{"formula": "wurtzite AlN", "sg": "P63mc", "case": "Ga on Al's site next to a vacancy of N, net spin 0 μB at charge +1 and 1 μB at charge 0", "xc": "DD-r2SCAN", "remark": "such values missed their lab check", "FWHM at 0 K of the luminescence from electron capture by a centre of charge +1 [eV]": 0.51, "full width at half maximum of the emission band at 0 K for hole capture at charge 0 [eV]": 0.52}
{"formula": "4H-SiC", "sg": "P63mc", "case": "P on Si's site next to a vacancy of C, on the quasi-cubic site of C and the quasi-cubic site of Si, net spin 1 μB at charge +2 and 0 μB at charge +1, in a metastable form at charge +1", "xc": "HISS", "remark": "such values missed their lab check", "FWHM at 0 K of the luminescence from electron capture by a centre of charge +2 [eV]": 0.40, "full width at half maximum of the emission band at 0 K for hole capture at charge +1 [eV]": 0.41}